First-principles data

Br1 Ir1 Te1 (C2/m, monoclinic)
functional: rMS-RPBEl
remark: doubtful: it includes the strain energy of another functional's geometry
formation energy: -0.11 eV/atom

Co1 Pd1 Pt1 Ru1 (Pmmm, orthorhombic)
functional: PBEsol
formation energy: 0.16 eV/atom

Ag2 Mg1 Se4 Te1 (Imma, orthorhombic), Imma configuration, 46% heteroatomic pairs
functional: WC
remark: doubtful: it includes the strain energy of another functional's geometry
formation energy: -0.35 eV/atom

Zn2Sc3AlO8 (R-3m)
functional: SevenNet-l3i5 (machine-learned potential)
formation energy: -2.80 eV/atom

Al1 Au1 Sr1 (Pnma, orthorhombic)
functional: PBEsol
formation energy: -0.62 eV/atom

Ag1 Cs1 O2 (Pmmm, orthorhombic)
functional: PBEsol
formation energy: -0.67 eV/atom

Ru4 Sc3 V1 (R3̄m, rhombohedral)
functional: rSCAN
remark: doubtful: it includes the strain energy of another functional's geometry
formation energy: -0.56 eV/atom

Ba4 O10 Zr3 (I4/mmm, tetragonal)
functional: SCAN
remark: doubtful: it includes the strain energy of another functional's geometry
formation energy: -3.60 eV/atom

Cd1 Nb1 Pt2 (P4/mmm, tetragonal)
functional: PET-OMAD-S (machine-learned potential)
formation energy: -0.52 eV/atom

Al3 Fe9 O2 (P3̄m1, trigonal)
functional: PBEsol
formation energy: -0.31 eV/atom

VSnPt2S8 (P3m1)
functional: r²SCAN+D3(BJ)
formation energy: -0.63 eV/atom

Hf2Nb3MoC4 (P3m1)
functional: WC
remark: doubtful: it includes the strain energy of another functional's geometry
formation energy: -0.40 eV/atom